[r²SCAN+rVV10] Cs₂TlYCl₆ in P2₁/c: mean Bader effective charge QB of Cs = 0.88 e, mean Bader effective charge QB of Tl = 0.75 e, mean Bader effective charge QB of Y = 2.17 e, mean Bader effective charge QB of Cl = -0.78 e
[r²SCAN+rVV10] BaZnInBi₂ in C2/m (remark: elastically unstable): stiffness coefficient c44 = -1.1 GPa, stiffness coefficient c55 = 9.4 GPa, stiffness coefficient c66 = 13.5 GPa, stiffness coefficient c15 = -0.4 GPa, stiffness coefficient c25 = 0.6 GPa, stiffness coefficient c35 = -8.0 GPa
[DFT-r2SCAN] Ti₂RhSi₂ in C2/m: ε″ (interband, 0.5 eV) = 54, ε″ (interband, 0.75 eV) = 35, ε″ (interband, 1 eV) = 34, ε″ (interband, 1.25 eV) = 31, ε″ (interband, 1.5 eV) = 27, ε″ (interband, 2 eV) = 22
[DFT-r2SCAN] Ba2CaGa2O6 in I4/mmm: average QTAIM atomic volume of Ba = 22.3 Å^3, average QTAIM atomic volume of Ca = 11.3 Å^3, average QTAIM atomic volume of Ga = 8.3 Å^3, average QTAIM atomic volume of O = 13.7 Å^3
[DFT-r2SCAN] Ba4Ag2Zn in I4/mmm: 450 nm reflectance = 38 %, 550 nm reflectance = 35 %, 633 nm reflectance = 34 %, 650 nm reflectance = 40 %
[DFT-r2SCAN] ZrPt4Zn3 in Pmma: average QTAIM atomic volume of Zr = 11.7 Å^3, average QTAIM atomic volume of Pt = 19.5 Å^3, average QTAIM atomic volume of Zn = 10.9 Å^3
[r²SCAN+rVV10] Rb₂CdI₂Cl₂ in Ama2: 4p orbital population per Rb atom (occupied states) = 6.0, mean energy of the filled rubidium 4p states measured from the valence band edge = -9.25 eV, 4d orbital population per Cd atom (occupied states) = 10, mean energy of the filled cadmium 4d states measured from the valence band edge = -7.03 eV, 5p orbital population per I atom (occupied states) = 5.6, mean energy of the filled iodine 5p states measured from the valence band edge = -0.61 eV
[DFT-r2SCAN] Na2Hg(HF2)F4 in Pnnm: effective mass of holes in the c direction = 10 mₑ, mh* along b = 27 mₑ
[r²SCAN+rVV10] BaRhBiSb in Cmcm: electronic density of states N(EF) with SO coupling = 0.53 per eV per atom
[r²SCAN+rVV10] SeBr₂Cl₃F₆ in C2/m: average QTAIM atomic volume of Se = 5.1 Å^3, average QTAIM atomic volume of Br = 31.9 Å^3, average QTAIM atomic volume of Cl = 30.8 Å^3, average QTAIM atomic volume of F = 15.1 Å^3
[r²SCAN shifted to the HSE06 gap] Ca₄Ru₂O₉ in P2₁/c: refractive index at 589 nm at 16° to the c axis = 2.55, n (λ = 589 nm, E at 17° to a) = 2.57, n (E ∥ b, λ = 589 nm) = 2.60
[DFT-r2SCAN] Na₂MgPdH₆ in P4/mmm: bare conduction-electron plasma energy Ep = 4.23 eV, smallest principal Drude plasma energy ħω_p = 0.73 eV, energy of the lowest plasmon mode = 2.81 eV, transparency window width above the plasmon energy = 0.10 eV, Q_LSP (−ε′/ε″) at 633 nm = 1.8, opaque-surface solar absorptance α_sol = 45 %
[DFT-r2SCAN] Fe₅Co in P4/mmm: logarithmic derivative of the magnetic moment with respect to volume = 0.46, incompressibility K = 191 GPa
[DFT-r2SCAN] Pd2SnSb in Pbcm: hyperbolic window width = 0.00 eV, absorptive part ε2 of the interband dielectric function averaged from 800 to 2500 nm = 37
[DFT-HSE06] FrSm₂CuS₄ in Cmcm (remark: 4f levels left out): computed smallest direct band-gap energy Eg,dir = 1.84 eV, computed band-gap energy (incl. SOC) = 1.79 eV, computed smallest same-k valence-to-conduction gap with SOC = 1.82 eV
[DFT-r2SCAN] La₂Co₂Ge₂C in C2/m: enthalpy of formation = -0.57 eV per atom